ZrTiB2C [R3m] | r2SCAN meta-GGA | magnetic moment 0.00 μB per atom
Pt2BeSi [Fm-3m] | r2SCAN meta-GGA | magnetic moment 0.00 μB per atom
GaMoO4 [C2/m], start: r²SCAN | GW (G0W0 from r²SCAN) | calculated band gap 1.87 eV
CaPdSb [F-43m] | r2SCAN meta-GGA | density 6.14 g/cm³ | energy above competing phases 110 meV/atom | cohesive energy 3.81 eV/atom | states at Fermi level 0.74 per eV per atom
NbSe3 [Immm] | r²SCAN+rVV10 | density 6.08 g/cm³ | energy above competing phases 48 meV/atom | cohesive energy 4.47 eV/atom | states at Fermi level 0.28 per eV per atom; vs experiment: NbSe3 (monoclinic, Pm): density 6.406 g/cm³
CaMgGe2O6 [C2/c] | r²SCAN, averaged at 300 K | mean hole mass 3.40 mₑ
CsMoReO7 [R3] | r2SCAN meta-GGA | static dielectric constant 5.6
2H-MoSe2 [P63/mmc] | r²SCAN+D4 | density 6.68 g/cm³ | energy above competing phases -238 meV/atom; vs experiment: density 6.9 g/cm³ (2H)
Li4PdBi5 [P4/mmm] | a learned potential, on a structure that the potential relaxed and DFT didn't | volume by a learned potential, on a structure that it relaxed and DFT didn't 22.74 Å³ per atom | formation energy by a learned potential, on a structure that it relaxed and DFT didn't -0.380 eV per atom | energy above rivals by a learned potential, on a structure that it relaxed and DFT didn't 36 meV per atom
BaGa3Ge [I4mm], wavelength: 200, thickness: 10 | r²SCAN, for the best-conducting or the mean polarisation | energy of the lowest plasmon for the best-conducting or the mean polarisation 12.38 eV
YNiGe2 [Cmcm] | PET-OMAD, quasi-harmonic to first order (on a structure that the potential relaxed and DFT didn't) | mean linear thermal expansion at 300 K by a learned potential 12.9 10⁻⁶/K | mean Grüneisen parameter at 300 K by a learned potential 1.74 | thermal expansion along a at 300 K by a learned potential 13.3 10⁻⁶/K | thermal expansion along b at 300 K by a learned potential 28.4 10⁻⁶/K | thermal expansion along c at 300 K by a learned potential -3.1 10⁻⁶/K
CaRe2O8 [P4/nnc] | HSE06 hybrid DFT | magnetic moment 0.00 μB per atom
MgPo [F-43m] | r²SCAN+rVV10 | volume 36.4 Å³ per atom
Na2SnTeO6 [R-3] | HSE06 hybrid DFT | calculated band gap 2.86 eV
SbBr2Cl [Cc] | PBE+D3 | electron effective mass 0.74 electron masses
InBr3 [C2/m], gap: G0W0, wavelength: 230, thickness: 500 | r²SCAN+rVV10 with independent particles and G0W0's gap, at long wavelengths | long-wave refractive index by independent particles 1.92 | long-wave birefringence by independent particles 0.022
Tm4IrHg3 [P4/mmm] | r2SCAN meta-GGA | formation energy -0.70 eV per atom
Si5H4 [Imm2] | r2SCAN meta-GGA | magnetic moment 0.00 μB per atom
Li2O2 [Pmmn] | r2SCAN meta-GGA | density 2.36 g/cm³ | energy above competing phases 17 meV/atom | cohesive energy 3.72 eV/atom; vs experiment: Li2O2 (P63/mmc): density 2.31 g/cm³
chalcopyrite CdSnP2 [I-42d] | r2SCAN meta-GGA | density 4.77 g/cm³ | energy above competing phases -26 meV/atom | cohesive energy 2.95 eV/atom; vs experiment: density 4.853 g/cm³ (chalcopyrite, X-ray)
BaIr2In6Ga3 [P6/mmm] | r2SCAN meta-GGA | calculated band gap 0.00 eV
BaCu2Se2 [Pnma] | r2SCAN meta-GGA | static dielectric constant 16.8
CaGeP2S6 [R3] | r²SCAN+rVV10 | formation energy -0.72 eV per atom
K2TiO3 [Cmcm] | HSE06 hybrid DFT (remark: without LO-TO splitting) | highest zone-center phonon 836 cm⁻¹